First-principles data

Task: estimate the BEEF-vdW result for rhombohedral Mo3Te4 (space group R-3) (-1.6% biaxial strain in the (11-20) plane).
Answer: calculated band gap 0.00 eV
Measurements on unstrained Mo3Te4 (hR15, R-3) find a band gap of 0 eV (a metal, no gap).

Q: What does r2SCAN meta-GGA give for cubic Mo3Zn (space group Pm-3n)?
A: The density of states within about 0.2 eV of the Fermi level is 0.610 states/eV per atom, the shear modulus (Hill average) is 108.7 GPa, the Young's modulus (Hill average) is 283.1 GPa, the elastic constant C11 is 432.0 GPa, the elastic constant C12 is 142.2 GPa and the elastic constant C44 is 89.54 GPa.

Q: What does DFT (PBEsol) give for hexagonal Hf4C2AsS (space group P-6m2)?
A: The reflectance at 589 nm is 41.93 %, the refractive index at 589 nm is 2.922, the extinction coefficient at 589 nm is 2.178, the refractive index at 193 nm is 2.224 and the extinction coefficient at 193 nm is 1.907.

Q: What does DFT (PBEsol) give for BaSiP2O8 (space group C2/m) (-0.8% biaxial strain in the (001) plane)?
A: The energy relative to the unstrained cell is 1.566 meV/atom and the mean in-plane stress, positive in tension is -2.118 GPa.

Q: What does r2SCAN meta-GGA give for rhombohedral CdLaPd2 (space group R-3m)?
A: The formation energy is -0.72 eV per atom.

Q: What does DFT-LDA give for a sheet of NbSeTe (on the lattice of MoSeTe)?
A: The density of states within about 0.2 eV of the Fermi level is 1.238 states/eV per atom.

Q: What does MACE-MPA-0 (machine-learned potential) give for rhombohedral Sc2SbS (space group R-3m) (remark: without LO-TO splitting)?
A: The highest zone-center phonon frequency is 255 cm⁻¹.

Q: What does DFT-LDA give for orthorhombic Ca3Cu2O5 (space group Immm) (+0.5% biaxial strain in the (010) plane)?
A: The density of states within about 0.2 eV of the Fermi level is 0.234 states/eV per atom.

Task: estimate the r2SCAN+D3(BJ) result for monoclinic C10H6Ga2F4N4 (space group C2/m) (+3% uniaxial strain along [001], other dimensions held) (remark: doubtful).
Answer: hole mass (harmonic mean over directions) 3.204 m_e

Q: What does HSE06 hybrid DFT give for monoclinic IrSn (space group P21/c) (remark: doubtful: it includes the strain energy of another functional's geometry)?
A: The formation energy is -0.20 eV per atom.

Q: What does DFT (PBEsol) give for monoclinic Ga6N2P3As (space group Cm)?
A: The formation energy is -0.29 eV per atom.

Q: What does PET-OMat-S (machine-learned potential) give for BaMnOsO6 (space group P-31m)?
A: The bulk modulus is 60 GPa.

Task: estimate the r2SCAN meta-GGA result for orthorhombic La4PtSe3 (space group Cmmm) (+0.5% uniaxial strain along [010]).
Answer: density of states within about 0.2 eV of the Fermi level 0.662 states/eV per atom, energy relative to the unstrained cell 0.217 meV/atom and uniaxial stress, positive in tension 0.511 GPa

Task: estimate the HSE06 hybrid DFT result for orthorhombic Co3Pd4Ni (space group Pmm2) (-1% uniaxial strain along [010]).
Answer: density of states within about 0.2 eV of the Fermi level 0.391 states/eV per atom, spin polarisation near the Fermi level -49.62 % and largest spin moment on one atom 2.439 μB

Task: estimate the MACE-MPA-0+D3(BJ) (machine-learned potential) result for monoclinic SnGe5Se12 (space group C2) (+2% uniaxial strain along [100]).
Answer: volume 28.9 Å³ per atom

Task: estimate the HSE06 hybrid DFT result for monoclinic La2Ti2SiO9 (space group C2/m).
Answer: calculated smallest direct gap 4.265 eV

Q: What does AM05 give for orthorhombic PtCu3 (space group Pmm2)?
A: The density of states within about 0.2 eV of the Fermi level is 0.351 states/eV per atom.

Task: estimate the DFT (PBEsol) result for monoclinic Pb3Mg2S5 (space group C2/m) (on the lattice of Pb3Cd2S5).
Answer: hole mass (harmonic mean over directions) 0.250 m_e

Q: What does DFT (PBEsol) give for monoclinic K2CeAg2S4 (space group C2/m) (-3% uniaxial strain along [001])?
A: The energy relative to the unstrained cell is 3.608 meV/atom and the uniaxial stress, positive in tension is -1.490 GPa.

Q: What does HSE06 hybrid DFT give for orthorhombic MoCo (space group Pnma)?
A: The volume is 12.5 Å³ per atom.

Task: estimate the optB88-vdW result for TaW3Se8 (space group Pmm2) (-0.8% biaxial strain in the (010) plane) (remark: doubtful: the average over energy may be far from the value at the Fermi level itself, and can even change the other way).
Answer: density of states within about 0.4 eV of the Fermi level 0.284 states/eV per atom

Task: estimate the LAK result for Na2ScBiSe2S2 (space group P2/m) (+1.5% biaxial strain in the (001) plane, other dimensions held).
Answer: onset of strong absorption (10 per μm) 2.810 eV, reflectance at 589 nm 24.89 %, refractive index at 589 nm 2.991, extinction coefficient at 589 nm 0.000, refractive index at 193 nm 0.873 and extinction coefficient at 193 nm 1.838

Task: estimate the r2SCAN meta-GGA result for cubic LiZrIrSi (space group F-43m).
Answer: calculated smallest direct gap 2.320 eV

Task: estimate the r2SCAN meta-GGA result for tetragonal NbCo3Si5 (space group I-4m2).
Answer: formation energy -0.41 eV per atom